Within HSE06, the (100) surface of rock-salt ScN (Fm-3m) (ending in ScN over ScN, from the bulk band edges) is found to have an E_vac − E_VBM of 4.10 eV. The (100) surface of Bi2AsS2 (C2/m) (ending in Bi over S and As, from the bulk band edges) was studied in r²SCAN+rVV10, where its E_vac − E_VBM equals 4.92 eV. The (10-2) facet of monoclinic tungsten trioxide (P2₁/c) (outermost layer W, subsurface O, from the bulk band edges) was studied in HSE06, where its E_vac − E_VBM equals 9.44 eV. Within HSE06, the (210) facet of γ-lithium phosphate (outermost layer Li, subsurface O and Li, from the bulk band edges) is found to have an E_vac − E_VBM of 7.16 eV.